DFT results

At the r²SCAN level, Bi2Te3O10 [C2/c] shows a mean electron mass of 2.47 m_e.

At the r²SCAN level, Cs2BaTe2 [Ibam] (constrained to the Cs2PbTe2 lattice) shows a mean electron mass of 1.25 m_e.

According to rVV10, C7H3F2N [P21/m] (at 1.5 GPa) has a mean electron mass of 2.02 m_e.

According to rev-vdW-DF2, PS3F [Pc] (under biaxial strain of +3.6% in the (100) plane) has a mean electron mass of 1.25 m_e.

According to r²SCAN, strontium orthovanadate [C2] (under biaxial strain of -1.6% in the (001) plane) (remark: doubtful) has a mean electron mass of 2.24 m_e.

At the PBEsol level, 15R-silicon carbide (-1.6% axial strain in the [1-100] direction) shows a mean electron mass of 0.35 m_e. Experimentally, unstrained SiC (15R, R3m) has an electron mass of 1 m_e.

According to N12, C2H4N2NiS4 [P21/c] (remark: doubtful) has a mean electron mass of 5.59 m_e.

At the r²SCAN level, Sr3SiO [Pnma] shows a mean electron mass of 0.19 m_e.

According to PBEsol, BaSrGa4O8 [P1] has a mean electron mass of 0.35 m_e.

At the HSE06 level, BeCd6S7 [R3] shows a mean electron mass of 0.19 m_e.

According to LDA, BaNiF6 [R-3m] (+4.5% biaxial strain in the (0001) plane, other dimensions held) (remark: doubtful) has a mean electron mass of 2.01 m_e.

At the mBEEF level, SnGeSeTe [R3m] shows a mean electron mass of 0.36 m_e.

According to r2SCAN+D3(BJ), scandium oxyiodide [C2/m] has a mean electron mass of 1.57 m_e.

According to PBEsol, Cd5BeS3Se3 [P3m1] has a mean electron mass of 0.11 m_e.

At the HSE06+D3 level, C2Br3N [Cmc21] (at 3 GPa) shows a mean electron mass of 1.09 m_e.

According to r²SCAN, Cs5AuCl4 [C2/m] (remark: doubtful) has a mean electron mass of 1.44 m_e.

At the PBEsol level, LiSr2AuO4 [P4/mmm] (-1% biaxial strain in the (001) plane) (remark: doubtful: two programs disagree under PBEsol) shows a mean electron mass of 1.10 m_e.

According to r2SCAN+rVV10, HfZrTiPtS8 [P2/m] has a mean electron mass of 0.62 m_e.

According to LDA, β-oxygen has a mean electron mass of 2.48 m_e.

According to rev-vdW-DF2, carbon tetraiodide [Cmc21] has a mean electron mass of 1.21 m_e.

At the r²SCAN level, SiGe7 [P-4m2] (at 6 GPa) shows a mean electron mass of 0.25 m_e.

At the TASK level, dolomite CaMgC2O6 (+1.6% axial strain in the [11-20] direction) shows a mean electron mass of 2.93 m_e.

According to LDA, NaC9H7O7 [P-1] (-0.5% uniaxial strain along [001]) (remark: doubtful) has a mean electron mass of 8.41 m_e.

According to LDA, ZrPtS4 [P2/m] (-1% biaxial strain in the (100) plane) has a mean electron mass of 0.41 m_e.

At the r²SCAN level, Sr2LuBiO6 [C2/m] (+1.6% biaxial strain in the (010) plane, other dimensions held) (remark: doubtful) shows a mean electron mass of 0.43 m_e.

According to r2SCAN+D4, C28H12F4N4O2S2 [P-1] (remark: doubtful) has a mean electron mass of 1.88 m_e.

According to r²SCAN, CsPbInBr5Cl [P1] (at 1.5 GPa) has a mean electron mass of 0.71 m_e.

At the r²SCAN level, MgAlInPbO6 [R3] shows a mean electron mass of 0.27 m_e.

According to PBEsol, Fr4AgBr3 [Cmmm] has a mean electron mass of 0.48 m_e.

According to GAM, Zn3AsCl3 [Pm] has a mean electron mass of 0.22 m_e.

At the r2SCAN+D3(BJ) level, C10H12N2 [P21/c] (at 1.5 GPa) shows a mean electron mass of 1.25 m_e.

According to HSE06, InB3N4 [Amm2] (remark: doubtful: two programs disagree under PBEsol) has a mean electron mass of 0.81 m_e.